Simulation summary

Calculations on decohesion at a (111) layer of interstitial hydrogen atoms in cubic carbon (C) [Fd-3m, #227] (H coverage 9.12 atoms nm⁻² or 1 per 2 primitive 1×1 cells, no net cell charge, cleavage through a 1.54 Å interlayer gap) with PBEsol on rescaled r²SCAN geometries (remark: not checked against measurements; may be of another magnetic state; the guests' form in the crystal is probably only metastable) yield a change in the rigid work of separation per H atom (from the pure crystal's) of -5.25 eV, a peak traction (in rigid separation, estimated at r2SCAN's peak opening) of 45.3 GPa and a relative change in the peak traction (from the pure crystal's, estimated at r2SCAN's peak opening) of -57.4 %.
With r²SCAN on rescaled PBEsol geometries, we obtain for cleavage through a sheet of interstitial H in the (110) plane of Fe [Im-3m] (4.55 H per nm² or 1 per 4 primitive cells of the plane, neutral cell, cut between atomic planes 1.97 Å apart) (remark: not checked against measurements) a change in the rigid work of separation per H atom (from the pure crystal's) of -0.61 eV, a peak traction (in rigid separation, estimated at PBEsol's peak opening) of 33.0 GPa and a relative change in the peak traction (from the pure crystal's, estimated at PBEsol's peak opening) of -0.3 %.